Simulation summary

When SrB4O7 (Pmn21) is measured, the density is 4 g/cm³. With r2SCAN, we obtain for SrB4O7 (space group Pmn21) a density of 4.01 g/cm³, an energy above competing phases of -24 meV/atom and a cohesive energy of 6.69 eV/atom.
With r2SCAN, we obtain for Ga$_4$Ni$_3$Ge$_3$ (space group Im$\bar{3}$m, no. 229) a density of 7.51 g/cm³, a cohesive energy of 3.80 eV/atom and a states at Fermi level of 0.511 per eV per atom.
With RPBE, we obtain for W₂TbSi₂C(001) surface (space group P4/mmm) an adsorption energy of H by RPBE of -0.38 eV, an adsorption energy of N by RPBE of -0.70 eV and an adsorption energy of H less that of N by RPBE of 0.32 eV.
Calculations on IrNiNd₂C₄(100) surface (space group Pmm2) with RPBE yield an adsorption energy of O by RPBE of -2.09 eV.